DFT results

With r²SCAN, we obtain for an In atom (bonded to 6 O; 3.63 Å from the defect) at interstitial H (charge -1; as a hydroxyl; nearest metals Zn at 2.4 Å, Zn at 2.5 Å, In at 2.6 Å, In at 2.6 Å and In at 2.8 Å) in amorphous In-Zn oxide (In:Zn = 1:2) (remark: such values missed their lab check, which had only other elements; a learned potential made the glass; it may ionize in a larger cell; metals trap two of the electrons, and in HSE06 such forms are almost never as stable as charge +1; includes a lasting rearrangement of the glass) a ¹¹⁵In quadrupolar coupling constant C_Q of -144 MHz and an asymmetry parameter η of the electric field gradient tensor of 0.30.
With TASK on r2SCAN geometries, we obtain for SiC (polytype 3C, space group F-43m, dopant As, C-site dopant occupancy 3.7%, concentration 1.8×10²¹ cm⁻³) (periodic array of neutral dopants, at the undoped r2SCAN lattice, no spin-orbit coupling) (remark: the same calculation in HSE06 missed its lab check) an EF − EV of 2.401 eV, an electron optical mass of 0.355 m₀ and a bare plasma frequency ωp of 2.64 eV.
With transition-state theory on optB88-vdW//r2SCAN+rVV10, we obtain for the reaction MoCp2H2 → MoH2(C5H5)* + C5H5* (MoCp2H2 = bis(cyclopentadienyl)dihydridomolybdenum) on clean TiSi2(001) with the C54 structure (1.57 nm² cell, gas at 10 Pa) (remark: r2SCAN+rVV10 missed its lab check on sticking probabilities; a higher saddle may lie on the way; other bonds change too; the adsorbed molecule has a nearly broken bond; the slab has a lower form; with estimated vibrations) a log10 of the net turnover frequency in s⁻¹ at 150 °C, neglecting competing reactions of 2.9, a log10 of the net turnover frequency in s⁻¹ at 250 °C, neglecting competing reactions of 4.1, a log10 of the net turnover frequency in s⁻¹ at 350 °C, neglecting competing reactions of 4.1 and a log10 of the net turnover frequency in s⁻¹ at 450 °C, neglecting competing reactions of 4.1.
With HSE06 on r2SCAN geometries, we obtain for an O atom (bonded to 1 In and 3 Zn; 3.90 Å from the defect) at an O vacancy holding one H (charge -1; as H on metal; the missing O was bonded to 4 In; nearest metals In at 1.7 Å, In at 2.2 Å, In at 2.3 Å, In at 2.6 Å and In at 3.7 Å) in amorphous multicomponent oxide with In, Ga and Zn cations in a mole ratio of 5:1:6 (remark: such values missed their lab check; a learned potential made the glass; it may ionize in a larger cell; metals trap two of the electrons, and in HSE06 such forms are almost never as stable as charge +1; the sign means little, as η is near 1) a nuclear quadrupole coupling constant C_Q of ¹⁷O of 2.08 MHz.
With BEEF-vdW on rev-vdW-DF2 geometries, we obtain for an ordered monolayer of the alkyne C12H5F17 (R-C≡CH → RCC* + ½ H2, R = 1H,1H,2H,2H-perfluorodecyl) on pristine (110) facet of W (remark: this kind of calculation missed its lab check) a molecular areal density of lowest energy per molecule (candidates 2.36, 2.83 and 3.54) of 3.54 molecules/nm².
With HSE06 ΔSCF on r2SCAN geometries, we obtain for a Ga atom (neighbours O at 1.84, 1.87 and 1.88 Å; H at 1.52 Å; nearest metal Zn at 2.94 Å; 1.52 Å from the defect) at an O vacancy holding one H (charge -1; as H on metal; the missing O was bonded to 3 Ga; nearest metals Ga at 1.5 Å, Ga at 1.7 Å, Ga at 2.1 Å, Ga at 3.2 Å and Ga at 3.4 Å) in amorphous Ga-Zn oxide (Ga:Zn = 5:1) (remark: not checked against measurements; a learned potential made the glass; metals trap two of the electrons, and in HSE06 such forms are almost never as stable as charge +1; without the cell's charged background, about 0.2 eV higher per unit of positive charge) an EB(Ga 2p) − ⟨EB(Ga 2p, defect-free film)⟩ of -0.69 eV.
With LAK on r2SCAN geometries, we obtain for InGaZnO4 (R3m) with Sb on 6.25% of the In sites (7.7×10²⁰ cm⁻³) (crystal with Ga and Zn in separate layers, periodic array of neutral dopants, at the undoped r2SCAN lattice, no spin-orbit coupling) (remark: not checked against measurements) a ΔEV on doping (host-core aligned) of -0.006 eV, an unfolded weight at the valence band edge Ev of 99 % and a Sb share of the VB edge of 0.0 %.
Calculations on an N DB with two Si back bonds near the Si3N4/Al0.25Ga0.75N interfaces on the polar faces (2.4 Å into the amorphous Si3N4 from interface 2, the N face, (000-1), of Al0.25Ga0.75N against Si3N4, total charge 0, reaction: N• + H2 → N-H + H) with RPBE + transition-state theory with a kT/h prefactor (remark: one path at one site in one model; an end point may not be fully relaxed; the end differs between HSE06 and r2SCAN; not checked against measurements) yield a log10 of the backward rate constant in s⁻¹, including ZPE correction, at 125 °C of 5.4 and a log10 of the backward rate constant in s⁻¹, including ZPE correction, at 400 °C of 8.7.
With TASK on r2SCAN+rVV10 geometries, we obtain for 2H-WS2 (P63/mmc) substitutionally doped with tantalum to 5.7×10²⁰ cm⁻³ (3.12% of the tungsten sites) (bulk layered crystal, periodic array of neutral dopants, at the undoped r2SCAN+rVV10 lattice, no spin-orbit coupling) (remark: not checked against measurements) an E_VBM − EF of the pure host at equal hole concentration with a homogeneous compensating background charge of 0.371 eV.
Calculations on the reaction IrO(chd)* → Ir(chd)* + O* on Ir(111) (chd: 1,3-cyclohexadiene) with harmonic transition-state theory on optB88-vdW//rev-vdW-DF2 (remark: the same calculation in rev-vdW-DF2 missed its lab check on barriers) yield a log10 k_fwd (s⁻¹) at 200 °C of 10.1, a log10 k_fwd (s⁻¹) at 300 °C of 10.7, a log10 k_fwd (s⁻¹) at 400 °C of 11.2 and a log10(k_rev/s⁻¹) at 300 °C, per site at unit coverages of 7.9.
Calculations on one impact of a neutral 35 eV Ar atom on Si(100)-(2×1):F with one F per dimer Si atom (incident along the normal, aimed at a point 0.1 Å from the highest Si atom, on a line that passes 0.59 Å from F 1.5 Å above the top and 0.10 Å from Si at the top, slab at 0 K) with r2SCAN molecular dynamics (remark: one trajectory, not a mean) yield a maximum depth d_max of Ar below the topmost host atom (negative above it) of -0.67 Å, a smallest projectile–F internuclear distance during the collision of 1.49 Å, a smallest projectile–Si internuclear distance during the collision of 2.04 Å, a maximum recoil energy Er,max of Si slab atoms of 10.79 eV and a maximum recoil energy Er,max of F slab atoms of 20.27 eV.
With CCSD(T)//ωB97X-D3(BJ), we obtain for the BH⁻ + H dissociation channel of electron attachment to an isolated BH2 molecule (remark: not checked against measurements) a thermochemical threshold Eth(0 K) of 3.29 eV.